Calculated properties

[DFT-r2SCAN] ZrHfO4 (space group Pmmn): density = 8.307 g/cm³, mean distance to the nearest neighbour = 2.064 Å, lattice constant a = 3.581 Å, lattice constant b = 3.582 Å, lattice constant c = 10.40 Å, mean distance from the Hf site to its 4 nearest neighbours = 2.058 Å